With r2SCAN ΔSCF on r2SCAN+rVV10 geometries, we obtain for a surface Cu atom (bonded to 9 Cu, and to Cl of the adsorbate; level with the adsorbate-free surface's top heavy atom; one of 5 alike) beside the adsorbed product of the step WCl5 → WCl4* + Cl* on bare (111)-oriented copper surface (at a coverage of 1.14/nm²) (remark: its lab check passed, but had no case like this; may be in another magnetic state; the product may have lower forms) an EB(Cu 2p3/2) (EF = 0, calibrated to one experimental line) of 932.26 eV, a XPS chemical shift of Cu 2p3/2 from the substrate component of -0.54 eV, a Cu 2p3/2 XPS shift due to initial-state effects, measured from the substrate's own peak of -0.36 eV and a final-state (screening) contribution to the Cu 2p3/2 binding energy shift from the substrate line of -0.18 eV.